Calculated properties

fluorinated β-Ga<sub>2</sub>O<sub>3</sub>(010) (2.9 nm⁻² terminal F, 8.7 nm⁻² bridging F), etch step *GaF2 + *O + HF(g) + H2O(g) → *GaF2-F + *O-H + H2O(g) (HF splitting its H-F bond over GaF2 and O, with H2O as the proton's relay), at a site with one Ga that starts bonded to F at 1.75, F at 1.99, O at 1.87, O at 1.87 and O at 2.05 Å, 1.37 nm² cell
functional: r2SCAN+rVV10
remark: the surface is metastable, as it has a lower form
d(Ga–F) of the new bond in the product: 1.79 Å
d(O–H) of the new bond in the product: 0.98 Å

β-Si<sub>3</sub>N<sub>4</sub>(0001) covered with NH<sub>2</sub> (6.0 nm⁻²) and NH (6.0 nm⁻²), recoil ejection of N from the surface, one trajectory with 13.11 eV imparted along the outward normal to N lying 2.10 Å below the uppermost atom and held to the surface by 3 N-Si bonds, 1.50 nm² surface cell at 0 K
functional: r2SCAN molecular dynamics
NH desorption angle, measured from the normal as it comes clear: 18 °
lateral KE of the ejected NH as it comes clear: 0.02 eV
internal kinetic energy of NH at the moment of escape: 0.66 eV
total kinetic energy of the slab atoms at the moment the NH comes clear: 1.49 eV
maximum displacement magnitude among slab atoms when the NH has just cleared the surface: 1.10 Å

monoclinic ZrO2 [P21/c], Mg on Zr's site next to interstitial H, charge 0, spin 1/2, about C1 symmetry, nucleus: O with 3 Zr at 2.08 to 2.17 Å and 1 O at 2.35 Å, 2.35 Å from the atom with the most spin
functional: DD-PBE0 on HSE06 geometries
remark: this charge is never the stable one
isotropic hyperfine interaction with the oxygen-17 nucleus: -38.0 MHz
anisotropic ¹⁷O hyperfine coupling constant b (A∥ = a + 2b): -38.2 MHz
¹⁷O C<sub>Q</sub>: -3.42 MHz
atomic spin population (Voronoi partitioning): 0.233 electrons

α-cristobalite SiO2(101) with 4.9 NH2 per nm², etch step (*O)3Si(NH2) + HF(g) → (*O)3SiF + NH3(g) (HF replacing NH2), 1.63 nm² cell
functional: transition-state theory on RPBE//r2SCAN+rVV10
remark: r2SCAN+rVV10 missed its lab check on barriers; the surface is metastable, as it has a lower form
log10(r/s⁻¹) for barrier crossing per vacant site from the gas at 1 Torr and 25 °C: -7.3
log10(r/s⁻¹) for barrier crossing per vacant site from the gas at 1 Torr and 250 °C: -3.2
log10(r/s⁻¹) for barrier crossing per vacant site from the gas at 1 Torr and 600 °C: -1.1
log10 of the rate constant in s⁻¹ for reaction from the adsorbed state at 25 °C: -4.3
log10 of the rate constant in s⁻¹ for reaction from the adsorbed state at 250 °C: 2.8
log10 of the rate constant in s⁻¹ for reaction from the adsorbed state at 600 °C: 6.6